Calculated properties

crystal; space group; system; functional; remark; result
bare θ-TaN(0001), ending in Ta; -; O atom (bonded to 3 Ta of the surface) of reacted HCOOH (split into CH2O (on Ta) and O (on Ta)), coverage 1.12 per nm²; r2SCAN on r2SCAN+rVV10 geometries; "the surface is metastable, as it has a lower form; other products may be lower"; "ground-state QTAIM charge of O -1.18 e; final-state Bader charge of O, including the core-hole charge -0.77 e; adsorbate Bader electron gain in the core-hole state (overstates charge transfer) 0.61"
amorphous SiO2 between Mo(110) electrodes with 1.8 more O per nm²; -; "O atom (bonded to 2 Si at 1.64 to 1.66 Å with an angle of 123°; 2.8 Å from the defect's centre; 3.2 Å into the amorphous SiO2 from the electrode's outer plane) at N on O's site (1.5 Å outside the electrode's outer plane) in a stack"; r2SCAN; "one small model of the interface; the stack has a lower, rebuilt form"; "ground-state QTAIM charge of O -1.68 e; number of extra electrons on the core-ionised atom in bands within approximately 1 eV of the Fermi level -0.01"
hexagonal Ti2AlN; P63/mmc, hexagonal; V_Al–O complex, O next to 3 Ti; r2SCAN; -; "q_Bader(O) -1.24 e; O Bader volume 12.3 Å^3"
cubic yttrium sesquioxide; Ia-3, cubic; vacancy–silicon complex (V_O–Si_Y), charge +3, on the Y site with 6 O at 2.25 to 2.33 Å; r2SCAN; -; "Bader charge of one O atom 3.3 Å from the defect center -1.48 e; Bader charge of one O atom 3.4 Å from the defect center -1.42 e; mean QTAIM charge q(O) of 2 atoms 3.7 Å from the centre of the defect -1.46 e; Bader charge of one O atom 4.0 Å from the defect center -1.46 e; Bader charge of one O atom 4.3 Å from the defect center -1.46 e; Bader charge of one O atom 4.5 Å from the defect center -1.45 e"
bare Rh(111); -; O atom (bonded to H and C, and to Rh of the surface) of intact adsorbed tBuOH, coverage 1.01 per nm²; r2SCAN on r2SCAN+rVV10 geometries; -; "ground-state QTAIM charge of O -1.16 e; final-state Bader charge of O, including the core-hole charge -0.80 e; adsorbate Bader electron gain in the core-hole state (overstates charge transfer) 0.42"
hydroxylated β-Ga2O3(010), with 5.8 terminal OH and 5.8 bridging OH per nm²; -; "surface O atom (bonded to 2 Ga, and to Zn of the adsorbate; 2.0 Å below the adsorbate-free surface's top heavy atom) beside the adsorbed product of the step O-ZnEt* + H2O → O-Zn(OH)* + C2H6 (earlier: ZnEt2 binds at O-H and loses Et as C2H6), coverage 0.73 per nm²"; r2SCAN on r2SCAN+rVV10 geometries; the product may have lower forms; "ground-state QTAIM charge of O -1.30 e; final-state Bader charge of O, including the core-hole charge -0.77 e"
clean Cu2O(111) slab; -; "surface O atom (bonded to Cu, and to C and Ga of the adsorbate; 1.1 Å above the adsorbate-free surface's top heavy atom) beside reacted GaMe3 (split into C2H6Ga (on O) and CH3O (with O from the slab, with no bond to the surface)), coverage 0.81 per nm²"; r2SCAN on r2SCAN+rVV10 geometries; "another termination may be more stable; the surface is metastable, as it has a lower form; includes a rearrangement of the slab; other products may be lower"; "ground-state QTAIM charge of O -1.18 e; final-state Bader charge of O, including the core-hole charge -0.72 e"
corundum (aluminum(III) oxide); -; yttrium–lanthanum complex (Y_Al–La_Al), charge 0; r2SCAN; -; "mean QTAIM charge q(O) of 2 atoms 3.0 Å from the centre of the defect -1.62 e; Bader charge of one O atom 3.3 Å from the defect center -1.67 e; Bader charge of one O atom 3.5 Å from the defect center -1.58 e; Bader charge on a single O atom at 3.6 Å from the defect centre, the lower of 2 distinct values there -1.68 e; O Bader charge averaged over 2 atoms of the type with the higher signed value among 2 types 3.6 Å from the defect center -1.61 e; Bader charge of one O atom 4.1 Å from the defect center -1.62 e"
bixbyite diindium trioxide; Ia-3, cubic; tungsten–carbon complex (W_In–C_O), charge +3, on the In site with 6 O at 2.13 to 2.23 Å; r2SCAN; -; "Bader charge of one O atom 3.7 Å from the defect center -1.27 e; Bader charge of one O atom 3.8 Å from the defect center -1.27 e; mean QTAIM charge q(In) of 2 atoms 3.8 Å from the centre of the defect 1.94 e; Bader charge of one O atom 3.9 Å from the defect center -1.27 e; Bader charge of one In atom 4.1 Å from the defect center 1.93 e"
monoclinic HfO2; P21/c; Ba on Hf's site next to N on O's site, charge +3, on the O site with 3 Hf at 2.04 to 2.14 Å; r2SCAN; -; "Bader charge of one O atom 3.3 Å from the defect center -1.34 e; Bader charge of one O atom 3.7 Å from the defect center -1.32 e; mean QTAIM charge q(Hf) of 2 atoms 3.7 Å from the centre of the defect 2.60 e; mean QTAIM charge q(O) of 2 atoms 4.2 Å from the centre of the defect -1.27 e; Bader charge of one O atom 4.6 Å from the defect center -1.33 e; Bader charge of one O atom 5.4 Å from the defect center -1.32 e"
hydroxylated α-quartz SiO2(10-10) with 7.6 vicinal silanol groups per nm²; -; "surface O atom (bonded to Si, and to Si of the adsorbate; accepting an H bond from O; 0.2 Å below the adsorbate-free surface's top heavy atom) beside the adsorbed product of the step O-H* + SiH3(NiPr2) → O-SiH3* + HNiPr2, coverage 0.76 per nm²"; r2SCAN on r2SCAN+rVV10 geometries; the product may have lower forms; "ground-state QTAIM charge of O -1.63 e; final-state Bader charge of O, including the core-hole charge -0.93 e"
sandwich of non-crystalline Ta2O5 between TiN(001) slabs (oxygen content raised by 5.2 atoms per nm²); -; "O atom (bonded to 2 Ta at 1.90 to 2.05 Å with an angle of 130°; 1.8 Å from the defect's centre; 3.2 Å into the amorphous Ta2O5 from the electrode's outer plane) at an O vacancy (1.9 Å into the amorphous Ta2O5 from the electrode's outer plane) in a stack"; r2SCAN; "one small model of the interface; a lower structure may be missing"; "ground-state QTAIM charge of O -1.24 e; number of extra electrons on the core-ionised atom in bands within approximately 1 eV of the Fermi level 0.00"
hydroxylated w-ZnO(0001) with a bridging OH coverage of 5.6 nm⁻²; -; "surface O atom (bonded to H and Zn, and to Al of the adsorbate; donating an H bond to O; 0.7 Å above the adsorbate-free surface's top heavy atom) beside reacted AlMe3 (split into C2H6Al (on O) and CH3 (on Zn)), coverage 0.92 per nm²"; r2SCAN on r2SCAN+rVV10 geometries; "the slab has an unscreened polarization field; other products may be lower"; "ground-state QTAIM charge of O -1.46 e; final-state Bader charge of O, including the core-hole charge -0.91 e"
ZrO2(-111) (monoclinic, hydroxylated, bridging OH at 4.5 nm⁻²); -; "surface O atom (bonded to Zr, and to Hf of the adsorbate; 0.6 Å above the adsorbate-free surface's top heavy atom) beside the adsorbed product of the step O-H* + O-Hf(NMe2)3* → (O)2Hf(NMe2)2* + HNMe2 (earlier: Hf(NMe2)4 binds at O-H and loses NMe2 as HNMe2), coverage 0.75 per nm²"; r2SCAN on r2SCAN+rVV10 geometries; the product may have lower forms; "ground-state QTAIM charge of O -1.23 e; final-state Bader charge of O, including the core-hole charge -0.74 e"
Si(100)-(2×1), with one OH and one H on each dimer, and every OH on the same side of the row; -; "surface O atom (bonded to Si, and to Si of the adsorbate; level with the adsorbate-free surface's top heavy atom) beside the adsorbed product of the step O-H* + SiH2(NEt2)2 → O-SiH2(NEt2)* + HNEt2, coverage 0.85 per nm²"; r2SCAN on r2SCAN+rVV10 geometries; "the surface is metastable, as it has a lower form; the product may have lower forms"; "ground-state QTAIM charge of O -1.64 e; final-state Bader charge of O, including the core-hole charge -0.95 e"
rutile (titanium(IV) oxide); -; iridium dopant on a titanium site (Ir_Ti), charge -1; r2SCAN; -; "mean QTAIM charge q(O) of 6 atoms 2.0 Å from the centre of the defect -1.07 e; mean QTAIM charge q(Ti) of 2 atoms 2.9 Å from the centre of the defect 2.32 e; mean QTAIM charge q(O) of 4 atoms 3.5 Å from the centre of the defect -1.17 e; mean QTAIM charge q(O) of 3 atoms 3.6 Å from the centre of the defect -1.18 e"
clean, dimerized Si0.5Ge0.5(100) with p(2x2) dimer buckling; -; O atom (bonded to O, and to Ge of the surface) of intact adsorbed O2, coverage 0.82 per nm²; r2SCAN on r2SCAN+rVV10 geometries; "one random arrangement of the alloy; at best metastable, as a reacted form is lower"; ground-state QTAIM charge of O -0.56 e
hexagonal La2O3; P-3m1; N on O's site next to Si on La's site, charge -2, on the O site with 6 La at 2.73 Å, atom: O with 1 Si at 1.76 Å and 3 La at 2.51 to 2.71 Å, 1.8 Å from the defect; r2SCAN; -; "O Bader charge q (ground state) -1.54 e; shift in the QTAIM atomic charge of O from its value in the defect-free crystal -0.18 e"
AlN(10-10), with one NH2 on each top Al and one H on each top N; -; "O atom (bonded to Mo; accepting an H bond from N; one of 2 alike) of intact adsorbed MoO2Cl2, coverage 1.08 per nm²"; r2SCAN on r2SCAN+rVV10 geometries; -; "ground-state QTAIM charge of O -0.89 e; difference between the highest and lowest initial-state O 1s shifts of like atoms 0.10 eV"
clean (100) surface of germanium with p(2×2) ordering of buckled dimers; -; "O atom (bonded to O, and to Ge of the surface; one of 2 alike) of intact adsorbed O2, coverage 0.78 per nm²"; r2SCAN on r2SCAN+rVV10 geometries; at best metastable, as a reacted form is lower; "ground-state QTAIM charge of O -0.59 e; difference between the highest and lowest initial-state O 1s shifts of like atoms 0.07 eV"
tetragonal HfSiO4 (hafnium(IV) silicate); I41/amd, tetragonal; lanthanum–boron complex (La_Hf–B_Si), charge 0, atom: O with 1 Si at 1.61 Å, 1 Hf at 2.16 Å and 1 La at 2.30 Å, 2.3 Å from the defect; r2SCAN; -; "O Bader charge q (ground state) -1.49 e; shift in the QTAIM atomic charge of O from its value in the defect-free crystal -0.01 e"
bare Ir(111); -; O atom (bonded to 3 Ir of the surface) of the adsorbed product of the step MoO2Cl2 → MoOCl2* + O*, coverage 0.98 per nm²; r2SCAN on r2SCAN+rVV10 geometries; the product may have lower forms; "ground-state QTAIM charge of O -0.77 e; final-state Bader charge of O, including the core-hole charge -0.62 e; adsorbate Bader electron gain in the core-hole state (overstates charge transfer) 0.87"
bare 4H-SiC(11-20); -; O atom (bonded to C, and to Si of the surface) of intact adsorbed acetylacetone (enol), coverage 0.93 per nm²; r2SCAN on r2SCAN+rVV10 geometries; at best metastable, as a reacted form is lower; "ground-state QTAIM charge of O -1.41 e; final-state Bader charge of O, including the core-hole charge -0.82 e; adsorbate Bader electron gain in the core-hole state (overstates charge transfer) 0.35"
clean C54 TiSi2(001) surface; -; "O atom (in C6O5W; bonded to C, and to Ti of the surface; one of 2 alike) of reacted W(CO)6 (split into C6O5W (on Si and Ti) and O (on Si and Ti)), coverage 0.64 per nm²"; r2SCAN on r2SCAN+rVV10 geometries; "the thin slab distorts; the surface is metastable, as it has a lower form; other products may be lower"; "ground-state QTAIM charge of O -1.24 e; final-state Bader charge of O, including the core-hole charge -0.80 e; adsorbate Bader electron gain in the core-hole state (overstates charge transfer) 0.72; difference between the highest and lowest initial-state O 1s shifts of like atoms 0.18 eV"